| Compound | Space group | Case | Theory | Calculated band gap [eV] | measured |
|---|---|---|---|---|---|
| C<sub>2</sub>H<sub>12</sub>F<sub>6</sub>N<sub>6</sub>Ti | C2/m | biaxial ε<sub>∥</sub> = +1.2%, (001) plane | GW (G₀W₀@r2SCAN) | 7.2 | - |
| cinnabar CdTe | - | under +1.5% shear between [11-20] and [1-100] | HSE06 | 1.0 | unstrained CdTe (phase not stated): band gap 1.44 eV (298 K, one of two polymorphs) |
| CoAlF6 | R-3 | using the IrAlF6 cell parameters | PBEsol+DMFT | 3.9 | - |
| Fe<sub>7</sub>Pt<sub>2</sub>Pd<sub>5</sub> | P4/mmm | - | PBEsol | 0.0 | - |
| C<sub>11</sub>H<sub>20</sub>N<sub>2</sub>O<sub>3</sub> | P1 | - | SCAN0 | 7.4 | - |
| Ba<sub>3</sub>AsClBr<sub>2</sub> | P4/mmm | at the lattice parameters of Sr<sub>3</sub>AsClBr<sub>2</sub> | WC | 0.3 | - |
| LiNbIrAl | P4/nmm | - | HISS | 0.0 | - |
| Ag2CdGeS3Se | Cm | - | evGW0@r2SCAN | 1.4 | - |
| SbTeSe<sub>3</sub> | P2<sub>1</sub>/m | - | PBEsol | 0.0 | - |
| SnTiH<sub>6</sub> | Fm-3m | - | r2SCAN+SOC | 0.0 | - |
| C4H5N3Te | P-1 | - | HSE06+D3(BJ) | 3.7 | - |
| wurtzite MgTe | - | - | WC | 2.4 | band gap 3.49 eV (β, wurtzite, direct) |